DFT results

## MgVO2 (space group C2/m), +1% uniaxial strain along [100]
MACE-MPA-0+D3(BJ) (machine-learned potential) results
highest zone-centre vibration of the computed cell: 477.5 cm⁻¹
energy relative to the unstrained cell: 0.640 meV/atom
uniaxial stress, positive in tension: 1.987 GPa

## AgNCS (space group P21/m)
r²SCAN+D3(BJ) results
highest zone-centre vibration of the computed cell: 2138 cm⁻¹

## Li₆Br₂I₃Cl (space group No. 1)
r2SCAN results
highest zone-centre vibration of the computed cell: 353.9 cm⁻¹
energy of mixing from Li3BrI2 and Li3BrCl2 in the Imm2 structure: 8.182 meV/atom

## PtCs₂STe (space group No. 44)
r2SCAN results
highest zone-centre vibration of the computed cell: 294.4 cm⁻¹

## LaYCu2O6 (space group R32)
PBEsol results
highest zone-centre vibration of the computed cell: 600.1 cm⁻¹

## Ti₄C (space group No. 221)
PET-MAD-S 1.6 (machine-learned potential) results
highest zone-centre vibration of the computed cell: 593.8 cm⁻¹

## Zn₂LiNaK₂Te₄ (space group No. 21)
r²SCAN+D3(BJ)-ATM results
highest zone-centre vibration of the computed cell: 349.0 cm⁻¹
energy of mixing from KLiZnTe2 and KNaZnTe2 in the I-4m2 structure: -0.495 meV/atom

## Pb₃BaF₈ (space group No. 221)
HSE06 results
highest zone-centre vibration of the computed cell: 328.9 cm⁻¹

## LiBa2CuO4 (space group P4/mmm)
PBEsol+U results
highest zone-centre vibration of the computed cell: 533.6 cm⁻¹

## Sr2Rh3Mg (space group R-3m)
PBEsol results
highest zone-centre vibration of the computed cell: 305.9 cm⁻¹

## ZnAg₂GeTe₄ (space group No. 121)
MACE-MPA-0 (machine-learned potential) results
highest zone-centre vibration of the computed cell: 187.5 cm⁻¹

## Ir2PbGe (space group P-6m2)
SevenNet-0 (machine-learned potential) results
highest zone-centre vibration of the computed cell: 210.4 cm⁻¹
energy of mixing from IrPb and IrGe in the P63/mmc structure: 55.45 meV/atom

## cubic perovskite barium titanate
AM05 results
highest zone-centre vibration of the computed cell: 743.3 cm⁻¹

## Ca2Rh3Zn (space group R-3m)
PET-OMat-S (machine-learned potential) results
highest zone-centre vibration of the computed cell: 248.2 cm⁻¹

## CdMg₅Se₆ (space group No. 157)
PBEsol results
highest zone-centre vibration of the computed cell: 286.4 cm⁻¹
energy of mixing from CdSe and MgSe in the P63mc structure: 1.370 meV/atom

## Ca₂SiSe₄ (space group No. 40)
PET-OMat-S (machine-learned potential) results
highest zone-centre vibration of the computed cell: 417.7 cm⁻¹